Computed values

At the RPBE on rescaled PBEsol geometries level, a kink in the [-111]-directed step bounding the (211) terrace of W [Im-3m, cubic] (unreconstructed, (15 5 8) and (15 7 10) kinked vicinals, kink-kink distance 8.2 Å, terrace width 10.7 and 11.7 Å, average of the two kink sorts) (remark: the same calculation in r2SCAN+rVV10 missed its lab check; not converged with the slab's thickness or the k-mesh) shows an energy cost of forming a single kink of 383 meV, an inverse linear density of thermal kinks estimated at 25 °C with no kink–kink interaction of 410000 nm, an inverse linear density of thermal kinks estimated at 200 °C with no kink–kink interaction of 1700 nm and an inverse linear density of thermal kinks estimated at 400 °C with no kink–kink interaction of 100 nm.
At the r²SCAN+rVV10 on rescaled PBEsol geometries level, a kink in a close-packed, triangular-microfaceted step of type B bounding the (111) terrace of Al [Fm-3m, cubic] (from the unreconstructed (17 19 9) vicinal surface, kink spacing 12.8 Å, terrace width 8.2 Å) (remark: this method missed its lab check; not converged with the slab's thickness or the k-mesh) shows an energy cost of forming a single kink of 75 meV, an inverse linear density of thermal kinks estimated at 25 °C with no kink–kink interaction of 3.0 nm, an inverse linear density of thermal kinks estimated at 200 °C with no kink–kink interaction of 1.2 nm and an inverse linear density of thermal kinks estimated at 400 °C with no kink–kink interaction of 0.80 nm.
At the r²SCAN+rVV10 on rescaled PBEsol geometries level, a kink in the [011]-directed step bounding the (100) terrace of Co [Fm-3m, cubic] (from the unreconstructed (11 -2 1) vicinal surface, kink spacing 7.3 Å, terrace width 9.0 Å) (remark: this method missed its lab check) shows an energy cost of forming a single kink of 242 meV, an inverse linear density of thermal kinks estimated at 25 °C with no kink–kink interaction of 1500 nm, an inverse linear density of thermal kinks estimated at 200 °C with no kink–kink interaction of 47 nm and an inverse linear density of thermal kinks estimated at 400 °C with no kink–kink interaction of 8.2 nm.